Simulation summary

| formula | system | theory | shortest bond from adsorbate N to surface Mo [Å] | N-N bond length within the adsorbate [Å] |
|---|---|---|---|---|
| N₂(ads) on Mo(110) with an initial EtCp coverage of 2.3 per nm² | surface cell area 1.75 nm² | rev-vdW-DF2 | 2.06 | 1.33 |